Simulation summary

With PBE+D3, we obtain for SnGeO4 (Cmmm) (remark: without LO-TO splitting) a highest-frequency Γ mode without LO–TO splitting of 739 cm^-1.